Simulation summary

a 6-layer stack of WS2 in AbA BcB CaC AbA BcB AbA stacking, sites lettered from the bottom, anions in capitals; r2SCAN+rVV10 (remark: not checked against measurements); contribution of layer 6 from the bottom to the valence band maximum: 9 %; K-point conduction-band minimum (CBM) measured from the upper-surface vacuum level: -4.154 eV; layer-projected weight of the conduction band minimum (CBM) on layer 1 from the bottom: 100 %; layer-projected weight of the conduction band minimum (CBM) on layer 2 from the bottom: 0.00 %; layer-projected weight of the conduction band minimum (CBM) on layer 3 from the bottom: 0.00 %; layer-projected weight of the conduction band minimum (CBM) on layer 4 from the bottom: 0.00 %